monoclinic Se4S4 (P2/c, #13); r²SCAN+rVV10; theoretical density: 3.30 g/cm³; energy relative to competing phases: 24 meV per atom; cohesion energy: 2.87 eV/atom; vs experimental value: Se4S4 (phase not stated): density 3.056 g/cm³ (273 K)
cubic MoSBr (F-43m, #216); HSE06; calculated band gap: 1.80 eV
triclinic mercury iron tungsten oxide (Hg2FeWO6) (P-1, #2); r²SCAN+U; theoretical density: 6.20 g/cm³; energy relative to competing phases: 72 meV per atom
LaThI6 (Pm); r²SCAN+rVV10; largest local moment: 0.10 μB; magnetic polarization J: 0.00 T; spin polarization ratio at the Fermi energy (absolute value): 61 %; energy of the lowest non-ferromagnetic order relative to the ferromagnetic state: 13 meV per magnetic atom
rhombohedral sodium lithium aluminum fluoride (NaLi2AlF6) (R3, #146); r²SCAN; calculated direct gap Eg^dir: 8.94 eV
cubic cesium sodium iodide (Cs4NaI3) (Pm-3m, #221); PBE; magnetic moment: 0.00 Bohr magnetons per atom
Li11Co6O18 (Fdd2); r²SCAN+U; formation energy from the elements: -1.59 eV/atom
layered trirutile LiNbMoO6; r²SCAN; magnetic moment: 0.00 Bohr magnetons per atom
monoclinic manganese vanadium oxide (MnV3O5) (P21/m, #11); r²SCAN+U; magnetic moment: 0.00 Bohr magnetons per atom
orthorhombic manganese iron gallium oxide (MnFeGaO4) (Imma, #74); r²SCAN+U; formation energy from the elements: -1.99 eV/atom
trigonal intermetallic CaNpIr3In (P-3m1, #164); r²SCAN; formation energy from the elements: -0.53 eV/atom
Hf3Rh3Sb2As (Imm2); r²SCAN; calculated band gap: 1.25 eV